Calculated properties

According to r²SCAN, a Ga atom (bonded to 5 O; 2.75 Å from the defect) at interstitial H (charge -1; as a hydroxyl; nearest metals Ga at 2.5 Å, Ga at 2.6 Å, Ga at 2.6 Å, Ga at 2.7 Å and Ga at 2.8 Å) in amorphous Ga-Zn oxide (Ga:Zn = 5:1) (remark: not checked against measurements; a learned potential made the glass; metals trap two of the electrons, and in HSE06 such forms are almost never as stable as charge +1; without the cell's charged background, about 0.2 eV higher per unit of positive charge; with the core hole its sign may differ) has an initial-state Ga 1s binding-energy shift (relative to its element's mean in the defect-free film) of 0.40 eV and an initial-state Ga 1s binding-energy shift (relative to the same atom without the defect) of 0.38 eV.
At the r²SCAN level, a Ga atom (neighbours O at 1.83, 1.85 and 1.85 Å; H at 1.71 Å; nearest metal In at 2.95 Å; 1.71 Å from the defect) at an O vacancy holding one H (charge +1; as H on metal; the missing O was bonded to 2 In, 1 Ga and 1 Zn; nearest metals Ga at 2.0 Å, In at 2.0 Å, In at 2.5 Å, Zn at 2.8 Å and Zn at 3.5 Å) in a-InGaZnO4 at a low density of 4.75 g/cm³ (remark: not checked against measurements; a learned potential made the glass; without the cell's charged background, about 0.2 eV higher per unit of positive charge; with the core hole its sign may differ) shows an initial-state Ga 1s binding-energy shift (relative to its element's mean in the defect-free film) of 0.70 eV and an initial-state Ga 1s binding-energy shift (relative to the same atom without the defect) of 0.36 eV.
At the r²SCAN level, a Ga atom (bonded to 4 O; 3.20 Å from the defect) at interstitial H (charge +1; as a hydroxyl; nearest metals Ga at 2.3 Å, Ga at 2.3 Å, Ga at 2.8 Å, Ga at 2.8 Å and Ga at 3.2 Å) in a-Ga2O3 (remark: not checked against measurements; a learned potential made the glass; without the cell's charged background, about 0.2 eV higher per unit of positive charge; with the core hole its sign may differ) shows an initial-state Ga 1s binding-energy shift (relative to its element's mean in the defect-free film) of 0.40 eV and an initial-state Ga 1s binding-energy shift (relative to the same atom without the defect) of 0.14 eV.
According to r²SCAN, a Ga atom (bonded to 5 O; 3.79 Å from the defect) at an O vacancy (charge 0; the missing O was bonded to 1 In and 2 Ga; nearest metals Ga at 1.6 Å, In at 1.6 Å, Ga at 2.7 Å, Ga at 3.0 Å and In at 3.2 Å) in a-In-Ga-O (cation ratio In:Ga = 1:1) (remark: not checked against measurements; a learned potential made the glass; with the core hole its sign may differ) has an initial-state Ga 1s binding-energy shift (relative to its element's mean in the defect-free film) of -0.10 eV and an initial-state Ga 1s binding-energy shift (relative to the same atom without the defect) of -0.02 eV.
At the r²SCAN level, a Ga atom (bonded to 4 O; 2.87 Å from the defect) at interstitial H (charge +1; as a hydroxyl; nearest metals Zn at 2.4 Å, In at 2.5 Å, In at 2.8 Å, Ga at 2.9 Å and Zn at 2.9 Å) in a-In–Ga–Zn–O with cation ratio In:Ga:Zn = 1:3:2 (remark: not checked against measurements; a learned potential made the glass; without the cell's charged background, about 0.2 eV higher per unit of positive charge; with the core hole its sign may differ) shows an initial-state Ga 1s binding-energy shift (relative to its element's mean in the defect-free film) of 0.47 eV and an initial-state Ga 1s binding-energy shift (relative to the same atom without the defect) of 0.06 eV.
At the r²SCAN level, a Ga atom (bonded to 4 O; 3.72 Å from the defect) at an O vacancy (charge 0; the missing O was bonded to 1 In, 1 Ga and 2 Zn; nearest metals Zn at 1.6 Å, Zn at 1.7 Å, In at 2.1 Å, Ga at 2.9 Å and Ga at 3.7 Å) in amorphous In-Ga-Zn oxide (In:Ga:Zn = 1:1:2) (remark: not checked against measurements; a learned potential made the glass; includes a lasting rearrangement of the glass; with the core hole its sign may differ) shows an initial-state Ga 1s binding-energy shift (relative to its element's mean in the defect-free film) of -0.04 eV and an initial-state Ga 1s binding-energy shift (relative to the same atom without the defect) of 0.06 eV.
According to r²SCAN, a Ga atom (bonded to 4 O; 3.63 Å from the defect) at an O vacancy (charge 0; the missing O was bonded to 1 In, 2 Ga and 1 Zn; nearest metals In at 1.4 Å, Ga at 1.8 Å, Zn at 2.5 Å, Ga at 2.5 Å and Ga at 3.5 Å) in amorphous In-Ga-Zn oxide (In:Ga:Zn = 1:2:1) (remark: not checked against measurements; a learned potential made the glass; with the core hole its sign may differ) has an initial-state Ga 1s binding-energy shift (relative to its element's mean in the defect-free film) of 0.01 eV and an initial-state Ga 1s binding-energy shift (relative to the same atom without the defect) of 0.19 eV.
According to r²SCAN, a Ga atom (neighbours O at 1.85, 1.88 and 1.96 Å; H at 1.55 Å; nearest metal Zn at 2.75 Å; 1.55 Å from the defect) at an O vacancy holding two H (charge 0; as two H on metals; the missing O was bonded to 1 Ga and 3 Zn; nearest metals Zn at 2.0 Å, Zn at 2.1 Å, Ga at 2.6 Å, Zn at 2.8 Å and Zn at 3.3 Å) in a-In–Ga–Zn–O with cation ratio In:Ga:Zn = 1:3:6 (remark: not checked against measurements; a learned potential made the glass; with the core hole its sign may differ) has an initial-state Ga 1s binding-energy shift (relative to its element's mean in the defect-free film) of 0.65 eV and an initial-state Ga 1s binding-energy shift (relative to the same atom without the defect) of 0.34 eV.
At the r²SCAN level, a Ga atom (bonded to 4 O; 3.85 Å from the defect) at an O vacancy holding one H (charge +1; as H on metal; the missing O was bonded to 3 Ga; nearest metals Ga at 1.8 Å, Ga at 1.8 Å, Ga at 2.2 Å, Ga at 3.5 Å and Ga at 3.9 Å) in amorphous In-Ga oxide (In:Ga = 1:5) (remark: not checked against measurements; a learned potential made the glass; without the cell's charged background, about 0.2 eV higher per unit of positive charge; with the core hole its sign may differ) shows an initial-state Ga 1s binding-energy shift (relative to its element's mean in the defect-free film) of 0.59 eV and an initial-state Ga 1s binding-energy shift (relative to the same atom without the defect) of 0.16 eV.
According to r²SCAN, a Ga atom (bonded to 4 O; to 5 O without the defect; 2.11 Å from the defect) at an O vacancy (charge +2; the missing O was bonded to 1 In and 2 Ga; nearest metals Ga at 2.1 Å, In at 2.1 Å, Ga at 2.2 Å, Ga at 2.6 Å and Ga at 3.4 Å) in amorphous In-Ga oxide (In:Ga = 1:2) (remark: not checked against measurements; a learned potential made the glass; includes a lasting rearrangement of the glass; without the cell's charged background, about 0.2 eV higher per unit of positive charge; with the core hole its sign may differ) has an initial-state Ga 1s binding-energy shift (relative to its element's mean in the defect-free film) of 0.46 eV and an initial-state Ga 1s binding-energy shift (relative to the same atom without the defect) of 0.10 eV.
At the r²SCAN level, a Ga atom (neighbours O at 1.83, 1.85, 1.88 and 1.93 Å; nearest metal In at 2.96 Å) in a-In–Ga–Zn–O with cation ratio In:Ga:Zn = 3:1:1 (defect-free, melt-quenched sample 1) (remark: not checked against measurements; a learned potential made the glass) shows an initial-state Ga 1s binding-energy shift (relative to its element's mean in the defect-free film) of -0.10 eV.
At the r²SCAN level, a Ga atom (bonded to 4 O; 3.97 Å from the defect) at interstitial H (charge +1; as a hydroxyl; nearest metals Ga at 2.4 Å, Zn at 2.5 Å, Ga at 3.1 Å, In at 3.2 Å and Zn at 3.7 Å) in a-In–Ga–Zn–O with cation ratio In:Ga:Zn = 3:2:1 (remark: not checked against measurements; a learned potential made the glass; without the cell's charged background, about 0.2 eV higher per unit of positive charge; with the core hole its sign may differ) shows an initial-state Ga 1s binding-energy shift (relative to its element's mean in the defect-free film) of -0.04 eV and an initial-state Ga 1s binding-energy shift (relative to the same atom without the defect) of 0.06 eV.